First-principles data

CdMgLi2P2 (P-4m2, no. 115); r2SCAN meta-GGA; net spin moment: 0.0 μ_B/atom
SnNi4Lu (F-43m, no. 216); r2SCAN meta-GGA; net spin moment: 0.0 μ_B/atom
AlZn2Cu (R-3m, no. 166); r2SCAN meta-GGA; net spin moment: 0.0 μ_B/atom
InSb (Immm, no. 71); r2SCAN meta-GGA; net spin moment: 0.0 μ_B/atom
Tl3VO4 (I-43m); r2SCAN+rVV10; net spin moment: 0.0 μ_B/atom
VCuBr4 (P2/c, no. 13); r2SCAN+U+rVV10; net spin moment: 0.3 μ_B/atom
MoVCsCl6 (P3m1, no. 156); r2SCAN+U; net spin moment: 0.7 μ_B/atom
FeO (I41/acd, no. 142); r2SCAN+U; net spin moment: 0.0 μ_B/atom